DFT results

When the β-(In₀.₂₅Ga₀.₇₅)₂O₃/β-Al₀.₂₅In₀.₅Ga₁.₂₅O₃ interface grown on β-Al₀.₂₅In₀.₅Ga₁.₂₅O₃(2̄01) is calculated with a dielectric-dependent hybrid with spin–orbit coupling (remark: this method failed a lab check: barrier for holes), the valence band offset E_v(first layer) − E_v(second layer) is -0.056 eV. When the LaSc₀.₂₅In₀.₇₅O₃/La₀.₅Bi₀.₅LuO₃ interface grown on La₀.₅Bi₀.₅LuO₃(001) is calculated with a dielectric-dependent hybrid with spin–orbit coupling, the valence band offset E_v(first layer) − E_v(second layer) is -0.650 eV, the theoretical energy gap of the first layer is 5.350 eV and the theoretical energy gap of the second layer is 3.986 eV. We ran a dielectric-dependent hybrid with spin–orbit coupling on the LaYO₃/BaHf₀.₇₅Sn₀.₂₅O₃ interface grown on BaHf₀.₇₅Sn₀.₂₅O₃(001) and found that its valence band offset E_v(first layer) − E_v(second layer) is 0.464 eV, its theoretical energy gap of the first layer is 6.897 eV and its theoretical energy gap of the second layer is 5.987 eV. When the KTa₀.₇₅Nb₀.₂₅O₃/La₀.₅Bi₀.₅ScO₃ interface grown on La₀.₅Bi₀.₅ScO₃(001) is calculated with a dielectric-dependent hybrid with spin–orbit coupling, the valence band offset E_v(first layer) − E_v(second layer) is -0.696 eV, the theoretical energy gap of the first layer is 3.347 eV and the theoretical energy gap of the second layer is 3.841 eV. When the Zn₀.₃₇₅Mg₀.₆₂₅S₀.₅Te₀.₅/Al₀.₂₅Ga₀.₇₅P₀.₂₅Sb₀.₇₅ interface grown on InP(110) is calculated with HSE06 with spin–orbit coupling, the valence band offset E_v(first layer) − E_v(second layer) is -1.399 eV, the theoretical energy gap of the first layer is 2.599 eV and the theoretical energy gap of the second layer is 1.061 eV. When the In₀.₃₁₂₅Al₀.₆₈₇₅As₀.₆₂₅P₀.₃₇₅/Ge interface grown on Ge(110) is calculated with HSE06 with spin–orbit coupling, the valence band offset E_v(first layer) − E_v(second layer) is -1.051 eV, the theoretical energy gap of the first layer is 1.827 eV and the theoretical energy gap of the second layer is 0.716 eV. We ran a dielectric-dependent hybrid with spin–orbit coupling on PbHf0.75Sn0.25O3/LaSc0.5Lu0.5O3 on PbHf0.75Sn0.25O3(001) and found that its valence band offset E_v(first layer) − E_v(second layer) is 0.518 eV, its theoretical energy gap of the first layer is 3.569 eV and its theoretical energy gap of the second layer is 6.324 eV. When SrHf0.5Ti0.5O3/KTaO3 on SrHf0.5Ti0.5O3(001) is calculated with a dielectric-dependent hybrid with spin–orbit coupling, the valence band offset E_v(first layer) − E_v(second layer) is -0.134 eV, the theoretical energy gap of the first layer is 4.728 eV and the theoretical energy gap of the second layer is 3.755 eV.